hydroxylated α-cristobalite SiO2(101) (single silanols, 4.9 OH/nm²), reaction Ge-O-H* + SiCl4 → Ge-O-SiCl3* + HCl (next cycle's ligand exchange; following O-H* + GeCl4 → O-GeCl3* + HCl and then O-GeCl3* + H2O → O-GeCl2(OH)* + HCl and then O-GeCl2(OH)* + H2O → O-GeCl(OH)2* + HCl and then O-GeCl(OH)2* + H2O → O-Ge(OH)3* + HCl; the grafted Ge is bonded to one O of the surface), 1.63 nm² cell
functional: transition-state theory on HSE06-D3(BJ)//r2SCAN+rVV10 with a CCSD(T) cluster correction
remark: r2SCAN+rVV10 missed its lab check on barriers; a lower path may exist
log10 of the reaction rate per free site (s⁻¹) from the gas phase at 1 Torr and 100 °C: -5.2
log10 of the reaction rate per free site (s⁻¹) from the gas phase at 1 Torr and 200 °C: -3.9
log10 of the reaction rate per free site (s⁻¹) from the gas phase at 1 Torr and 300 °C: -2.9
log10 of the reaction rate per free site (s⁻¹) from the gas phase at 1 Torr and 400 °C: -2.3
log10(kf/s⁻¹) at 100 °C starting from the adsorbed pre-reaction complex: 0.0
log10(kf/s⁻¹) at 200 °C starting from the adsorbed pre-reaction complex: 2.5